compound, symmetry, system, functional, result, observed
NbFeO4, No. 12, -, r2SCAN+rVV10, density 4.66 g/cm^3; energy above the convex hull of competing phases 18 meV atom⁻¹; cohesive energy of the solid 6.25 eV per atom, -
Ga6Fe6Mn, No. 166, -, DFT-r2SCAN, density 7.62 g/cm^3; energy above the convex hull of competing phases 88 meV atom⁻¹; cohesive energy of the solid 3.77 eV per atom; D(EF) 0.45 per eV per atom, -
Sn12ZrSr3O16, No. 1, -, DFT-r2SCAN, density 5.60 g/cm^3; energy above the convex hull of competing phases 200 meV atom⁻¹; cohesive energy of the solid 4.74 eV per atom, -
Sr4SiAs4, No. 218, -, r2SCAN+rVV10, density 4.39 g/cm^3; energy above the convex hull of competing phases -51 meV atom⁻¹; cohesive energy of the solid 4.00 eV per atom, -
CaCu5-type Ni5La, No. 191, -, r2SCAN+rVV10, density 8.66 g/cm^3; energy above the convex hull of competing phases -29 meV atom⁻¹; cohesive energy of the solid 5.03 eV per atom; D(EF) 0.69 per eV per atom, "density 8.27 g/cm³ (CaCu5 type, from unit cell)"
orthorhombic FeHoO3, -, -, DFT-HSE06, density 8.05 g/cm^3; energy above the convex hull of competing phases 4 meV atom⁻¹, "density 7.956 g/cm³ (single crystal, X-ray density, X-ray diffraction)"
La3Ta2N6, I4/mmm, -, DFT-r2SCAN, density 8.57 g/cm^3; energy above the convex hull of competing phases -148 meV atom⁻¹; cohesive energy of the solid 6.76 eV per atom; D(EF) 0.16 per eV per atom, -
cubic LaAlO3, Pm-3m, -, DFT-r2SCAN, density 6.54 g/cm^3; energy above the convex hull of competing phases -67 meV atom⁻¹; cohesive energy of the solid 6.82 eV per atom, "LaAlO3 (pseudocubic perovskite, R-3c): density 6.51 g/cm³ (single crystal, 298 K)"
AgLaOSe, No. 129, -, DFT-r2SCAN, density 7.07 g/cm^3; energy above the convex hull of competing phases -45 meV atom⁻¹; cohesive energy of the solid 5.26 eV per atom, -
Pd2Na, No. 227, -, DFT-r2SCAN, density 7.37 g/cm^3; cohesive energy of the solid 3.27 eV per atom; D(EF) 0.505 per eV per atom, -
ordered Ga0.875Al0.125Bi, No. 216, -, DFT-PBEsol, density 7.14 g/cm^3; D(EF) 0.09 per eV per atom, -
AlTiSi, No. 63, -, DFT-r2SCAN, density 3.83 g/cm^3; energy above the convex hull of competing phases 55 meV atom⁻¹; cohesive energy of the solid 4.82 eV per atom; D(EF) 0.37 per eV per atom, -
RhFeSr3O6, No. 167, -, DFT-r2SCAN, density 5.90 g/cm^3; energy above the convex hull of competing phases -15 meV atom⁻¹; cohesive energy of the solid 5.30 eV per atom, -
In2Ga4O9, C2/m, -, DFT-r2SCAN, density 6.17 g/cm^3; energy above the convex hull of competing phases 9 meV atom⁻¹; cohesive energy of the solid 4.78 eV per atom, -
CoCaGeH, No. 129, -, DFT-r2SCAN, density 4.78 g/cm^3; energy above the convex hull of competing phases 36 meV atom⁻¹; cohesive energy of the solid 3.72 eV per atom; D(EF) 0.28 per eV per atom, -
Ti4GaC3, P63/mmc, -, DFT-r2SCAN, density 5.18 g/cm^3; energy above the convex hull of competing phases -3 meV atom⁻¹; cohesive energy of the solid 6.49 eV per atom; D(EF) 0.22 per eV per atom, -
spiroffite-type Co2Te3O8, -, -, r2SCAN+rVV10, density 5.68 g/cm^3; energy above the convex hull of competing phases 19 meV atom⁻¹; cohesive energy of the solid 4.28 eV per atom, -
BeTi, No. 221, -, DFT-r2SCAN, density 3.76 g/cm^3; cohesive energy of the solid 4.40 eV per atom; D(EF) 0.239 per eV per atom, -
HfSc5, No. 189, spin-unpolarized, DFT-r2SCAN, density 4.61 g/cm^3; cohesive energy of the solid 4.37 eV per atom; D(EF) 1.796 per eV per atom, -
LaIr, P63/mmc, -, DFT-r2SCAN, density 10.96 g/cm^3; energy above the convex hull of competing phases -34 meV atom⁻¹; cohesive energy of the solid 6.33 eV per atom; D(EF) 0.35 per eV per atom, -
CoCaSi4O10, No. 130, -, r2SCAN+U, density 3.00 g/cm^3; energy above the convex hull of competing phases 33 meV atom⁻¹, -
CuMgAs, No. 62, -, r2SCAN+rVV10, density 5.59 g/cm^3; energy above the convex hull of competing phases 10 meV atom⁻¹; cohesive energy of the solid 3.43 eV per atom, -
In15Ag16AsSe16S16, No. 5, -, DFT-r2SCAN, density 5.25 g/cm^3; energy above the convex hull of competing phases 18 meV atom⁻¹; cohesive energy of the solid 3.21 eV per atom, -
Sn3RhSr3, No. 12, -, r2SCAN+rVV10, density 5.73 g/cm^3; energy above the convex hull of competing phases 29 meV atom⁻¹; cohesive energy of the solid 3.89 eV per atom; D(EF) 0.52 per eV per atom, -